Al1 As1 In1 P1 (P3m1), biaxially strained by -1.2% in the (0001) plane
functional: HSE06@PBE
calculated min. direct gap: 2.004 eV

In1 N2 Sc1 (P-4m2)
functional: revPBE
Debye temperature (elastic): 393.1 K

Al2 In1 P2 Sb1 (I-4m2)
functional: GGA-PBEsol
C13: 51.41 GPa
C33: 98.44 GPa
C44: 44.64 GPa
VRH Poisson's ratio: 0.279
Vickers hardness (empirical model): 5.256 GPa
longitudinal sound speed in the polycrystalline material: 5.376 km/s

zincblende SiGe (F-43m), biaxially strained by -1% in the (001) plane
functional: BLYP
average volume per atom: 22.7 Å³/atom